Calculated properties

BrC₂HfNb₉P₇S (space group R3m)
functional: r2SCAN+D4
E_exf: 29.9 meV/Å²
E_exf (no vdW term): 15.6 meV/Å²

MoTe2O7 (space group Pmn21)
functional: r2SCAN+rVV10
E_exf: 36.7 meV/Å²

CuGe₄Hf₃ScSe₁₂ (space group R3m)
functional: r2SCAN+D4
E_exf: 23.3 meV/Å²
E_exf (no vdW term): 11.7 meV/Å²

2H-moly disulfide (space group P6₃/mmc)
functional: r2SCAN+rVV10
E_exf: 22.8 meV/Å²
E_exf (no vdW term): 3.6 meV/Å²

vanadium(V) sulfide (space group P-3m1)
functional: r2SCAN+rVV10
E_exf: 17.2 meV/Å²

AsCuO₇Tc (space group P-1)
functional: r2SCAN+U+rVV10
E_exf: 20.5 meV/Å²